{"formula": "Ga7Te10", "sg": "R32", "case": "Cl substituting for Te (site 1 of 5), 1 in 20", "xc": "r²SCAN", "lattice constant a [Å]": 14.45, "lattice constant c [Å]": 18.27, "mean distance from the doped site to its 3 nearest neighbours [Å]": 2.862, "change in volume per atom [%]": -0.092}
{"formula": "ordered Hf0.5Zr0.5TaSe4", "sg": "Cm", "case": "point defect Br_Se (site 6 of 8), 1 in 16", "xc": "r²SCAN+rVV10", "lattice constant a [Å]": 25.72, "lattice constant b [Å]": 3.625, "lattice constant c [Å]": 6.308, "mean distance from the doped site to its 3 nearest neighbours [Å]": 2.791, "change in volume per atom [%]": 1.290}